Computed values

DFT-r2SCAN run on Sc2Ru4GaZn (P4/mmm) finished: formation energy per atom = -0.32 eV atom⁻¹
DFT-r2SCAN run on AcAgTeO₆ (P312) (remark: doubtful: the cells may be in different spin or electronic states, so their differences needn't come from the stated change) finished: formation energy per atom = -1.63 eV atom⁻¹
DFT-PBEsol run on CdGa2O4 (R3m) finished: formation energy per atom = -1.68 eV atom⁻¹; vs measured: CdGa2O4 (Fd-3m): formation enthalpy -324.1 kcal/mol (298 K)
DFT-r2SCAN run on La₃SnC₂ (I4/mmm) finished: formation energy per atom = -0.27 eV atom⁻¹
SevenNet-0 (machine-learned potential) run on BaTa2Sb2O11 (Cm) finished: formation energy per atom = -2.20 eV atom⁻¹
DFT (LDA) run on HfTiN₂O (I4mm) (remark: doubtful: it includes the strain energy of another functional's geometry) finished: formation energy per atom = -2.42 eV atom⁻¹
r2SCAN+D3(BJ) run on SnBiTe3 (P-31m) finished: formation energy per atom = -0.21 eV atom⁻¹
vdW-DF-C09 run on CSe2 (P63/mmc) (remark: doubtful: it includes the strain energy of another functional's geometry) finished: formation energy per atom = 1.53 eV atom⁻¹